DFT results

compound  space group  system  method  remark  result
gaseous TaBr5  -  name: tantalum pentabromide  ωB97M-V without VV10//ωB97X-D3(BJ)  -  permanent dipole moment 0.01 D
Sc(CH3NC(CH3)NCH2)(Me-amd) adsorbed on Sc/Si-terminated ScSi(010) (axes c < a < b)  -  Me-amd: N,N'-dimethylacetamidinate  optB88-vdW//rev-vdW-DF2  the same calculation in rev-vdW-DF2 missed its lab check  formation energy referenced to solid Sc and gas-phase CH$_4$, NH$_3$ and H$_2$ 3.04 eV
Pca21-phase HfO$_2$ doped with 6.25% Al and 6.25% Y (cation-site basis) and containing 3.12% compensating O vacancies (O-site basis)  -  zero external stress, one Hf$_{28}$Al$_2$Y$_2$O$_{62}$ SQS supercell, one domain, index 1 for the long axis and 3 for the polar axis, pointing along P relative to fluorite  r2SCAN+rVV10  not checked against measurements; the polar phase is strongly distorted  piezoelectric stress coefficient e$_{33}$ -0.68 C/m2; piezoelectric stress coefficient e$_{31}$ 0.00 C/m2; piezoelectric stress coefficient e$_{32}$ -0.70 C/m2; piezoelectric stress coefficient e$_{15}$ 0.21 C/m2; piezoelectric stress coefficient e$_{24}$ 1.33 C/m2
wurtzite AlN  P6$_3$mc, hexagonal  molybdenum at an interstitial site (Mo$_{\mathrm{i}}$), growth conditions chosen to minimise the dopant's formation energy, Mo chemical potential 0 eV referenced to the element  r2SCAN with HSE06 band edges  a lower state may be missing; an unsure finite-size correction; the guest may have taken a host atom's site; not checked against measurements  E$_{form}$ at the VBM (q = +5) 0.75 eV; E$_{form}$ at the VBM (q = +4) 0.85 eV
tetragonal Ga$_3$Rh  P4$_2$/mnm, tetragonal  after r2SCAN structural relaxation  LAK  -  Sharvin conductance per unit area through the (001) plane 0.145 ×10¹⁵ S/m²; Sharvin conductance per unit area through the (100) plane 0.0979 ×10¹⁵ S/m²; Sharvin conductance per unit area through the (110) plane 0.0979 ×10¹⁵ S/m²; Sharvin conductance per unit area through the (101) plane 0.123 ×10¹⁵ S/m²; Sharvin conductance per unit area through the (111) plane 0.118 ×10¹⁵ S/m²
a-Ta$_2$O$_5$ (4.7 OH/nm²)  -  Mo(CO)6 adsorbed, supercell area of 1.27 nm²  transition-state theory on HSE06-D3(BJ)//r2SCAN+rVV10  not checked against measurements; one patch of a glass that a learned potential made; the slab has a lower form  Arrhenius desorption activation energy of the intact molecule at 250 °C 0.88 eV; common logarithm of k$_{des}$ in s⁻¹ for the molecularly adsorbed species leaving intact at 150 °C 6.7; common logarithm of k$_{des}$ in s⁻¹ for the molecularly adsorbed species leaving intact at 250 °C 8.7; common logarithm of k$_{des}$ in s⁻¹ for the molecularly adsorbed species leaving intact at 350 °C 10.1; common logarithm of k$_{des}$ in s⁻¹ for the molecularly adsorbed species leaving intact at 450 °C 11.0
amorphous GaZnO_x (Ga/Zn = 5/1)  -  Zn atom (neighbours O at 1.96, 1.96, 2.02 and 2.11 Å; nearest metal Ga at 2.88 Å; 4.61 Å from the defect) at an O vacancy (charge +1; the missing O was bonded to 2 Ga and 1 Zn; nearest metals Ga at 1.5 Å, Zn at 2.3 Å, Ga at 2.4 Å, Ga at 3.0 Å and Zn at 3.5 Å)  r²SCAN  not checked against measurements; a learned potential made the glass; the isotropic part lacks core polarization; this form is never the stable one in HSE06  zinc-67 isotropic hyperfine constant 8.0 MHz; smallest-magnitude principal component of the zinc-67 hyperfine interaction 7.0 MHz; principal ⁶⁷Zn hyperfine coupling constant of intermediate magnitude 7.7 MHz; principal value of A(⁶⁷Zn) with the largest magnitude 9.2 MHz
gas-phase dissociation MoCl4(NEtMe)⁺ → MoCl4 + NEtMe⁺ (rearranged)  -  -  ωB97M-V//ωB97X-D3(BJ)  not checked against measurements; the ion is at best metastable  energy change on dissociation at 0 K -1.60 eV